| Compound | Space group | Case | Functional | Remark | Shortest Ru-Ru distance (among the unstrained crystal's neighbours, at the highest stress) [Å] | Longest Ru-Ru distance (among the unstrained crystal's neighbours, at the highest stress) [Å] | Shortest Al-Al distance (among the unstrained crystal's neighbours, at the highest stress) [Å] | Longest Al-Al distance (among the unstrained crystal's neighbours, at the highest stress) [Å] | Shortest Ru-Al distance (among the unstrained crystal's neighbours, at the highest stress) [Å] | Longest Ru-Al distance (among the unstrained crystal's neighbours, at the highest stress) [Å] |
|---|---|---|---|---|---|---|---|---|---|---|
| AlRu | No. 221 | under uniaxial tension along [210], all other stress components relaxed | r²SCAN | past the first instability in r2SCAN | 2.84 | 3.52 | 2.84 | 3.52 | 2.56 | 2.82 |